Simulation summary

OH-terminated amorphous SiO$_{2}$ (4.1 OH nm⁻²), band of the rock of CH3 bonded to Si (the 2nd highest in wavenumber of 3 such; one mode per cell) at the reacting site after the step O-H* + SiMe3(NMe2) → O-SiMe2(NMe2)* + CH4, computational cell 1.5 nm² in area; DFT (PBEsol) (remark: not checked against measurements; one small patch, and a learned potential made the glass; the product may have lower forms; rough, from few k-points); infrared intensity per cell, sum of the two in-plane polarizations: 19 km/mol
otherwise hydrogen-saturated 2×1 silicon (001) surface, band of the Ge-B stretch of BH2 bonded to Ge and Si (mixed with the bend of SiH bonded to B and two Si; one mode per cell) at the reacting site after the step BH3(g) → BH2* + H* (at the two atoms of one dimer (bare Si and bare Ge)), computational cell 2.4 nm² in area; r2SCAN+rVV10 (remark: not checked against measurements; this method's intensities are noisy on Si and Ge, and weak ones by twofold or more; the product may have lower forms); infrared band strength per cell for out-of-plane polarisation: 0.9 km/mol
β-Si3N4(0001) with 6.0 NH2 and 6.0 NH per nm², band of the N-H stretch of weakly hydrogen-bonded NH bonded to two Si (one mode per cell) at the reacting site after the step N-MoF5* + NH3 → N-MoF4(NH2)* + HF (earlier: MoF6 binds at N-H and loses F as HF; one surface proton had also moved), 1.5 nm² cell; DFT (PBEsol) (remark: not checked against measurements; the product may have lower forms); infrared band strength per cell for out-of-plane polarisation: 7.7 km/mol
hydroxylated α-Al2O3(0001), with 15.3 bridging OH per nm², band of the antisymmetric N-C stretch of CH3 bonded to N (mixed with the bend of OH bonded to two Al; rock of CH3 bonded to N; one mode per cell) at the reacting site after the step O-H* + SiMe2(NMe2)2 → O-SiMe2(NMe2)* + HNMe2, 1.4 nm² cell; r2SCAN+rVV10 (remark: not checked against measurements; the product may have lower forms); infrared band strength per cell for out-of-plane polarisation: 0.2 km/mol
H-passivated Ge(100)-2×1 surface made up of H–Ge–Ge–H dimers, band of the Ge-H stretch of GeH bonded to three Ge (one mode per cell) at the reacting site before the step Ge-H* + SiMe3(NMe2) → Ge-NMe2* + SiHMe3, computational cell 1.3 nm² in area; DFT (PBEsol) (remark: not checked against measurements; rough, from few k-points); infrared intensity per cell, sum of the two in-plane polarizations: 38 km/mol
amorphous HfO2 with 6.7 OH per nm², band of the O-H stretch of OH bonded to two Hf (the highest in wavenumber of 3 such; one mode per cell), 1.2 nm² cell; r2SCAN+rVV10 (remark: not checked against measurements; one small patch, and a learned potential made the glass); infrared band strength per cell for out-of-plane polarisation: 43 km/mol
bare Mo(110), band of the antisymmetric N-H stretch of NH2 bonded to two Mo (one mode per cell) at the reacting site after the step NH3 → NH2* + H* (NH3 dissociates at a bond to H), 1.1 nm² cell; rev-vdW-DF2 (remark: not checked against measurements; the product may have lower forms); infrared band strength per cell for out-of-plane polarisation: 0.0 km/mol